{"compound": "Ni2Nb3Ta", "space_group": "Fmm2", "method": "MACE-MPA-0 (machine-learned potential)", "bulk modulus K [GPa]": 205}
{"compound": "Ag2RbFrTe2", "space_group": "P-3m1", "method": "AM05", "bulk modulus K [GPa]": 24}
{"compound": "In6Rh", "space_group": "P4/mmm", "method": "PBEsol", "bulk modulus K [GPa]": 60}
{"compound": "Zn2Cu6N", "space_group": "Fm-3m", "method": "PBEsol", "bulk modulus K [GPa]": 154}
{"compound": "BiMo3", "space_group": "Pm-3n", "method": "r2SCAN", "bulk modulus K [GPa]": 211}
{"compound": "HgPdZr4", "space_group": "P4/mmm", "method": "PBEsol", "bulk modulus K [GPa]": 123}
{"compound": "CdRu2Y3", "space_group": "P4/mmm", "method": "PET-OMat-S (machine-learned potential)", "bulk modulus K [GPa]": 74}
{"compound": "CdSn4Te5", "space_group": "I4/m", "method": "PET-OMat-S (machine-learned potential)", "bulk modulus K [GPa]": 40}